First-principles data

[HSE06] YSc2Sb3, (100) thin film, parent-cubic {110} orientation, thickness of about 8 Å, with replacement of the outermost yttrium by lutetium: E_vac − E_F = 4.14 eV
[HSE06] Au5Ag2Cu (space group I4/mmm), (100) surface, 8.0 Å thick layer (remark: doubtful: it includes the strain energy of another functional's geometry): surface energy per unit area = 1.00 J m-2
[SCAN+rVV10] Ca2MgNi2 (space group P4/mbm), neutral Ni vacancy, 30-atom supercell, elemental reference states (remark: doubtful: it includes the strain energy of another functional's geometry): ΔE_f = 0.16 eV
[HSE06] Ti5Si (space group R32), (10-10) surface, 7.2 Å thick layer: density of states N(E) averaged over approximately E_F ± 0.2 eV = 0.684 states/eV per atom
[PET-MAD-S 1.6 (machine-learned potential)] V3SiGe5 (space group C2): enthalpy of formation = -0.16 eV per atom
[LDA] Zr2PtPdGa2 (space group P-6m2) (remark: doubtful: it includes the strain energy of another functional's geometry): enthalpy of formation = -0.87 eV per atom
[r2SCAN] V6Cr5In (space group Immm): calculated VBM–CBM gap = 0.00 eV
[PBEsol] MnFePt2Ni7 (space group Cm): density of states N(E) averaged over approximately E_F ± 0.4 eV = 1.289 states/eV per atom, spin polarisation near the Fermi level = -28.68 %, maximum local spin moment = 3.135 Bohr magnetons, mixing energy relative to Mn2Pt2Ni7 and Fe2Pt2Ni7 in the C2/m structure = 2.579 meV per atom
[MACE-MPA-0 (machine-learned potential)] Ba4Al5 (space group P6_3/mmc), La-on-Ba substitution (10-fold site), substituted fraction x = 1/16: ΔE_sub = 0.09 eV
[PBEsol] Li2CdSb (space group Fm-3m), (110) surface, 9.5 Å thick layer: E_vac − E_F = 3.61 eV
[optB88-vdW] Pd2B (space group Pnnm): density of states N(E) averaged over approximately E_F ± 0.4 eV = 0.266 states/eV per atom
[PBEsol+SOC] perovskite KTaO3, Cr-on-Ta substitution, x_Cr = 25%: total spin magnetic moment of the cell = 0.997 Bohr magnetons, maximum local spin moment = 0.899 Bohr magnetons, largest absolute orbital contribution to an atom's magnetic moment = 0.098 Bohr magnetons
[SevenNet-l3i5 (machine-learned potential)] Cu2SnSiF12 (space group P-1): transverse sound velocity v_t of the polycrystalline aggregate = 1.953 km/s, θ_D from elastic constants = 276.3 K
[r2SCAN] FeGa (space group R-3m), Bi-on-Ga substitution (site 1 of 3), substituted fraction x = 1/13: density of states N(E) averaged over approximately E_F ± 0.4 eV = 0.499 states/eV per atom, spin polarisation near the Fermi level = -56.28 %, total spin magnetic moment of the cell = 29.23 Bohr magnetons, maximum local spin moment = 2.605 Bohr magnetons
[HSE06] rutile-type IrO2, Lu-on-Ir substitution, substituted fraction x = 1/8: density of states N(E) averaged over approximately E_F ± 0.4 eV = 0.354 states/eV per atom
[r2SCAN] CuCd2InS4 (space group I-42m): hole conductivity effective mass (directional harmonic mean) = 0.395 m0